DFT results

formula; space group; case; theory; remark; result
MgCoGa2; -; (010) thin film, with a thickness of about 7 Å, orientation given in the ordered crystal's own axes; DFT (r2SCAN); -; electronic density of states near the Fermi level (within about 0.2 eV) 0.593 states/eV per atom
Ba2IrZnO6; Fm-3m; F_{O} center, substitution level 1/18; hybrid DFT (HSE06); "not the ground state; doubtful: the run may have ended in a false, metastable or unconverged electronic or spin state"; "theoretical width of the largest electronic gap close to E_F 1.097 eV; theoretical energy gap between occupied and unoccupied states 0.000 eV"
MoSeTe; Pnnm; -; rVV10; -; "hole eff. mass (directional harmonic avg.) 1.243 m_e; polycrystalline shear modulus in the Voigt-Reuss-Hill approximation 27.15 GPa; VRH-averaged elastic modulus E 67.46 GPa; ν (Hill average) 0.243"
RhCuSe4; P2/m; (100) surface, film 14.4 angstroms in thickness; r2SCAN+SOC; doubtful: it includes the strain energy of another functional's geometry; surface energy γ 0.5 J m⁻²
Rh2B; Pnma; (010) surface, 3.8 Å film; HISS+SOC; -; work function 4.7 eV
HfZr2Cu; P4/mmm; neutral Zr_{Cu} center, calculated in a cell of 32 atoms; HISS; -; electronic density of states near the Fermi level (within about 0.4 eV) 0.811 states/eV per atom
BaCo2Si2; I4/mmm; -; r2SCAN+rVV10; -; electronic density of states near the Fermi level (within about 0.4 eV) 0.404 states/eV per atom
PdZrMoSe6; Cm; ultrathin sheet, number of layers: 2; DFT (LDA); -; electronic density of states near the Fermi level (within about 0.2 eV) 0.291 states/eV per atom